Calculated properties

| Crystal | Case | Functional | Remark | Reaction energy per H for filling the vacancy from H2 gas (negative = favorable), charge state 0 when empty and +1 when filled, Fermi level at the CBM [eV] | Reaction energy per H for filling the vacancy from H2 gas (negative = favorable), charge state +2 when empty and +1 when filled, Fermi level at the CBM [eV] |
|---|---|---|---|---|---|
| single H trapped at an O vacancy in amorphous Sn–Zn–O with an Sn:Zn cation ratio of 2:1 | average over sites | r2SCAN | a learned potential made the glass; not checked against measurements | -0.84 | -0.26 |